Calculated properties

Q: What does r2SCAN give for a (101)-oriented Ir4Sc2Mg2B surface (I4/mmm, no. 139) (18.7 Å thick)?
A: The surface energy is 1.62 J m-2.